Crystal & Case & Functional & Remark & Result \\
\hline
the aqueous reaction Si(CH3)2(OSiH3)(CH=CH2) + H3PO4 → Si(CH3)2(CH=CH2)(OP(O)(OH)2) + SiH3(OH) & undissociated molecules at 1 mol/L in pure water, no explicit solvent & PBE0-D3(BJ)/SMD//B3LYP-D4 & checked against only a few measurements & change in Gibbs energy on reaction at 25 °C -0.4 kJ/mol \\
the reaction dmap* → CH3CHCH2N(CH3)CH3* + O* on Al/Cu-terminated θ-CuAl2(101) & dmap: 1-dimethylamino-2-propoxide & r2SCAN+rVV10//rev-vdW-DF2 & not checked against measurements & reaction energy relative to isolated adsorbed species, without coadsorbate interactions -0.81 eV \\